First-principles data

compound & symmetry & case & method & remark & result \\
\hline
a 6-atom Co cluster on Rh(111) & - & unreacted with the surface & DFT (PBEsol) & the same calculation in r2SCAN+rVV10 missed its lab check & energy of the heaped or upright form less the flat-lying form 0.91 eV \\
Mo(H2O)N adsorbed on Mo/N-terminated β-Mo2N(001) & - & - & rev-vdW-DF2 & - & shortest bond from adsorbate Mo to surface Mo 2.43 Å; minimum bond length from adsorbed-species nitrogen to surface molybdenum 2.08 Å; intra-adsorbate Mo–N bond length 1.83 Å; intra-adsorbate Mo–O bond length 2.23 Å; intra-adsorbate O–H bond length 0.98 Å \\
w-AlN & - & aluminum monovacancy (V_Al), net spin 1 μB at charge -2 and 0 μB at charge -3, in a metastable form at charge -2 & DFT (r2SCAN) & this method missed its lab check & triple acceptor level (3-/2-) above Ev 2.32 eV; triple acceptor level (3-/2-) below Ec 2.59 eV \\
AlFI2 adsorbed on Al/Co-terminated CoAl(110) & - & - & r²SCAN+rVV10//rev-vdW-DF2 & the same calculation in rev-vdW-DF2 missed its lab check; an adsorbate has partly split; some starts fell apart, so it may be short-lived; the slab's lower magnetic state isn't used & energy of adsorption (negative = exothermic) -3.89 eV; E_f (vs. Al(s), HF(g), HI(g), H₂(g)) -7.04 eV \\
wurtzite CdS & P63mc & Li on Cd's site, with the pure elements as reservoirs & rev-vdW-DF2 with HSE06 band edges & not checked against measurements & midgap formation energy -0.43 eV; equilibrium charge state for a mid-gap Fermi level -1 e \\
elementary step CH₂OH* → HCHO* + H* on the Al-terminated (110) surface of γ-TiAl & - & - & RPBE//rev-vdW-DF2 & not checked against measurements & surface reaction energy ΔE, each adsorbate in its own cell -0.93 eV \\
Mo & Im3̄m & vacancy-mediated gallium diffusion on the molybdenum sublattice, path: the lowest for long-range travel & RPBE & the same calculation in PBEsol missed its lab check & lowest principal value of the elastic dipole difference, saddle point minus orientation-averaged ground state (positive = expansive) -3.8 eV; middle eigenvalue of ΔP = P_saddle − ⟨P_ground state⟩, with ⟨ ⟩ the average over orientations (positive for lattice expansion) 1.0 eV; largest principal value of the saddle-point elastic dipole tensor relative to the orientationally averaged ground-state dipole tensor (positive for lattice expansion) 2.7 eV \\
amorphous In-Ga oxide (In:Ga = 1:1) & - & O atom (neighbours Ga at 1.86 Å (which has 4 O), In at 2.12 Å (5 O), In at 2.24 Å (6 O), In at 2.59 Å (6 O)), defect-free, quenched sample 2, 1 eV broadening, energy scale calibrated to ZnO's measured peak & r²SCAN with half a core hole & not checked against measurements; a learned potential made the glass & peak absorption cross section at the oxygen K edge (1st peak out of 3) 1.01 Mb; X-ray absorption cross-section σ at the 2nd of 3 O K-edge peaks 1.03 Mb; oxygen K-edge X-ray absorption cross section at peak 3 of 3 0.42 Mb \\
clean W(110) & - & reaction Hf(OtBu)4 → Hf(OtBu)3* + OtBu* (Hf(OtBu)4 = tetrakis(tert-butoxo)hafnium) at a full inhibitor layer of butanethiol (bound by BuSH → C4H9* + S* + ½ H2; 2.7 per nm²), 1.48 nm² cell, gas at 10 Pa & transition-state theory on r²SCAN+rVV10 & not checked against measurements; the inhibitors move aside, over an unknown barrier; the product can fall back, so it assumes a further step that takes 1 s; with estimated vibrations & lg(r_net / s⁻¹) per site, competing pathways excluded, T = 150 °C -36.8; lg(r_net / s⁻¹) per site, competing pathways excluded, T = 250 °C -34.0; lg(r_net / s⁻¹) per site, competing pathways excluded, T = 350 °C -32.0 \\
Th segregated to the coincidence interface between Ir(111) and TiN(001) & - & most stable site, one solute atom per 1.02 nm², matched at 16:11 surface cells, rotated by 4.3°, TiN strained by 3.6% and 0.3% & DFT (r2SCAN) & an idealized interface, with no sites tried inside the TiN & nearest N neighbor distance of the Th solute 2.37 Å; nearest Ir neighbor distance of the Th solute 2.81 Å; nearest Ti neighbor distance of the Th solute 3.21 Å; Bader charge of solute Th 1.76 e; Hirshfeld magnetic moment of the thorium solute 0.00 μ_B; Voronoi atomic volume of segregated Th 16.5 Å³ \\
monoclinic HfO₂ & - & titanium at an interstitial site (Tiᵢ), net spin 0 μB at charge +2 and 1 μB at charge +1 & hybrid DFT (HSE06) & the spin is unsure; a lower electronic state was found; the host also self-traps holes; such values missed their lab check & photoluminescence linewidth at 0 K for recombination of a valence-band hole with the defect in charge state +1 0.50 eV \\
native copper oxide modeled as Cu₂O(100) with 5.6 bridging OH nm⁻² & - & butylphosphonic acid adsorbed, 1.43 nm² cell & transition-state theory on HSE06-D3(BJ)//r²SCAN+rVV10 & not checked against measurements & activation energy of non-dissociative desorption at 250 °C (Arrhenius) 1.62 eV; base-10 logarithm of the rate constant for desorption of the intact molecule in s⁻¹ at 150 °C 1.4; base-10 logarithm of the rate constant for desorption of the intact molecule in s⁻¹ at 250 °C 5.1; base-10 logarithm of the rate constant for desorption of the intact molecule in s⁻¹ at 350 °C 7.6; base-10 logarithm of the rate constant for desorption of the intact molecule in s⁻¹ at 450 °C 9.4 \\
the reaction SiCl2F2* → SiCl2F* + F* on Ni-terminated δ-Ni2Si(100) (axes b < a < c) & - & - & RPBE//rev-vdW-DF2 & not checked against measurements & surface reaction energy ΔE, each adsorbate in its own cell -0.19 eV \\
Ru on Pt's site in free-standing monolayer 1T-PtSe2 & - & - & r²SCAN+rVV10 & not checked against measurements & formation energy when neutral (from hcp Ru and fcc Pt) 1.22 eV \\
amorphous Al2O3 between Mo(110) electrodes with 6.2 more O per nm² & - & O atom (bonded to 1 Si at 1.63 Å and 2 Al at 1.78 to 2.00 Å; bonded to the added Si; 3.3 Å into the amorphous Al2O3 from the electrode's outer plane) at Si on Al's site (2.9 Å into the amorphous Al2O3 from the electrode's outer plane) in a stack & PBEsol ΔSCF on r²SCAN geometries & atoms' shifts narrowly missed their lab check; one small model of the interface; the stack has a lower, rebuilt form; includes a wider rearrangement of the stack; the shift's zero is unsure by a few tenths of an eV & ΔEB(O 1s) relative to the mean EB 3 to 5.5 Å from the metal in amorphous Al₂O₃ without the defect 1.27 eV; initial-state part of the O 1s XPS chemical shift, measured from the mean line position 3–5.5 Å away from the metal in amorphous Al₂O₃ with the defect absent 1.13 eV; final-state term of ΔEB(O 1s) relative to the mean EB at 3–5.5 Å from the metal in defect-free amorphous Al₂O₃ 0.14 eV \\
amorphous In-Ga-Zn oxide (In:Ga:Zn = 2:3:1) & - & In atom (neighbours O at 2.13, 2.16, 2.16 and 2.25 Å; nearest metal In at 3.29 Å; 2.28 Å from the defect) with the most spin in its sphere at an O vacancy (charge +1; the missing O was bonded to 2 In and 1 Ga; nearest metals In at 2.3 Å, In at 2.4 Å, Ga at 2.9 Å, In at 3.0 Å and Zn at 3.4 Å) & LAK on r²SCAN geometries & not checked against measurements; a learned potential made the glass; it may ionize in a larger cell; the isotropic part lacks core polarization; this form is never the stable one in HSE06 & ¹¹⁵In isotropic hyperfine coupling constant 6049 MHz; smallest-magnitude principal value of the ¹¹⁵In hyperfine tensor 5981 MHz; intermediate-magnitude principal value of the ¹¹⁵In hyperfine tensor 5993 MHz; ¹¹⁵In A-tensor principal value (largest by absolute value) 6172 MHz \\
Ta₄N₃ & I4/mmm & interstitial aluminum diffusion, an ordered alloy & optB86b-vdW on r²SCAN geometries & not checked against measurements & activation energy for migration within the (001) plane 3.12 eV; upper limit on the migration energy for diffusion in all three dimensions 4.31 eV; E_sol of Al at the highest saddle point (μ_Al = E_bulk) 8.71 eV \\
the Σ9 (110) twist grain boundary in fcc Al & - & - & PBEsol + Landauer transport & the same calculation in r2SCAN missed its lab check & specific resistance 0.427 fΩ m²; average electron reflection coefficient 38.3 %; Landauer–Büttiker conductance per unit area 0.8965 ×10¹⁵ S/m² \\
CH₃Cl adsorbed on the Si-terminated TaSi₂(101̄2) surface & - & - & optB88-vdW//rev-vdW-DF2 & the same calculation in rev-vdW-DF2 missed its lab check & energy of adsorption (negative = exothermic) -0.37 eV; formation energy referenced to gas-phase CH₄, HCl and H₂ 0.46 eV \\
Ni_1 on Cu(111) & - & - & r²SCAN+rVV10 & - & nearest-neighbour distance to Cu at the saddle point for the most facile hop 2.29 Å; perpendicular height at the transition state for the most favourable hop, referenced to the clean surface's highest atom 1.78 Å; Bader charge at the transition state for the most favourable hop 0.11 e; absolute value of the Hirshfeld-projected spin moment on the adatom, easiest-hop TS 1.08 μ_B \\
reaction Si(OH)₂(CH₃)(OSiH₃) + H₃PO₄ → Si(OH)₂(CH₃)(OP(O)(OH)₂) + SiH₃(OH) in aqueous solution & - & undissociated molecules at 1 mol/L in pure water, no explicit solvent & ωB97M-V/SMD//B3LYP-D4 & checked against only a few measurements & ΔrG(25 °C) 5.0 kJ/mol; electronic reaction energy 1.0 kJ/mol \\
CH₃O adsorbed on Ru(0001) in the presence of 1.3 preadsorbed ethylbenzene molecules per nm² & - & 1.59 nm² cell, PhEt: ethylbenzene & rev-vdW-DF2 & this method missed its lab check on clean surfaces; the clean surface's cell may differ in width & weakening of adsorption relative to the clean surface (positive if weaker) 0.16 eV \\
cubic In₂O₃ & - & palladium-on-indium substitution (Pd_In), charge +1, on the In site with 6 O at 2.18 Å, atom: O with 1 Pd at 2.03 Å and 3 In at 2.19 to 2.26 Å, 2.0 Å from the defect & HSE06 ΔSCF on r²SCAN geometries & such values missed their lab check & O 1s XPS chemical shift relative to the defect-free host 0.60 eV \\
O vacancy near an interface of the HfO₂/SiO₂/Si(110) stack & - & 1.0 Å into the amorphous SiO2 from interface 2, the first interface of SiO2 with HfO2, at a site bonded to 2 Hf + 1 Si & TASK & one site in one model; one charge is only metastable; includes a wider rearrangement of the stack; the same calculation in HSE06 missed its lab check & ε(+2/0) − E_VBM, Si -0.21 eV \\
solid W(C16H20)(Me)2 (C16H20 has SMILES CC(C)(c1ccc[cH-]1)C(C)(C)c1ccc[cH-]1) & - & molecular crystal, space group P21/c, 4 formula units per primitive cell & rev-vdW-DF2 & - & density 1.905 g/cm3; unique-axis lattice constant 13.089 Å \\
WSi₂ & I4/mmm & free-standing [100] nanowire (d = 1.06 nm), 21 atoms per repeat, as W7Si14, 300 K, current along the wire & RPBE on rescaled r²SCAN geometries & not checked against measurements; functionals differ widely on its moments; its moments gain little, and may vanish with more k-points & ballistic conductance G with a rigid -0.2 eV shift of the Fermi level 6.77 G₀; ballistic conductance G with a rigid -0.1 eV shift of the Fermi level 5.63 G₀; ballistic conductance G with a rigid +0.1 eV shift of the Fermi level 4.74 G₀; ballistic conductance G with a rigid +0.2 eV shift of the Fermi level 7.12 G₀ \\
CH₃NH₂* → CH₃* + NH₂* on the Si-terminated ZrSi₂(021) surface (c < a < b) & - & - & harmonic transition-state theory on r²SCAN+rVV10//rev-vdW-DF2 & the same calculation in rev-vdW-DF2 missed its lab check on barriers & log10 kf(200 °C) in s⁻¹ 1.3; log10 kf(300 °C) in s⁻¹ 3.6; log10 kf(400 °C) in s⁻¹ 5.3; log10(k_rev/s⁻¹) at 300 °C, per site at unit coverages -15.1; log10 of the reactive sticking coefficient at 300 °C -3.9 \\
a 6-atom Ti cluster on monolayer WSe2 & - & - & r²SCAN+rVV10 & this method missed its lab check; reactions weren't searched for, so a lower one may exist & energy of the configuration with broken surface bonds relative to the lowest-energy intact one -1.69 eV \\
gaseous GaF2I & - & name: difluoroiodogallium & binary-encounter-Bethe (BEB) theory on Hartree-Fock orbitals with an ωB97M-V threshold & not checked against measurements & kiz (Maxwellian, Te = 2 eV) 1.9e-16 m³/s; kiz (Maxwellian, Te = 3 eV) 1.7e-15 m³/s; kiz (Maxwellian, Te = 5 eV) 1.1e-14 m³/s; kiz (Maxwellian, Te = 10 eV) 5.8e-14 m³/s \\
gas-phase dissociative ionization e⁻ + Hf(MeCp)Me → HfMe + MeCp⁺ + 2 e⁻ & - & - & PBE0-D3(BJ)//ωB97X-D3(BJ) & not checked against measurements; a ground state's spin is unsure & thermochemical threshold at 0 K 12.22 eV \\
SiH₂Cl adsorbed on the (131) surface of C54-phase TiSi₂ with mixed Si/Ti termination (lattice parameters a < b < c) & - & - & rev-vdW-DF2 & this method missed its lab check & formation energy referenced to gas-phase SiH₄, HCl and H₂ -2.37 eV \\
free pair of neutral phosphorus and platinum atoms & - & lowest electronic state found & scalar-relativistic r²SCAN & - & E_HOMO at R = 0.25 Å -4.47 eV; E_HOMO at R = 0.3 Å -5.41 eV; E_HOMO at R = 0.35 Å -5.40 eV; E_HOMO at R = 0.4 Å -5.41 eV; E_HOMO at R = 0.45 Å -5.65 eV; E_HOMO at R = 0.5 Å -6.09 eV \\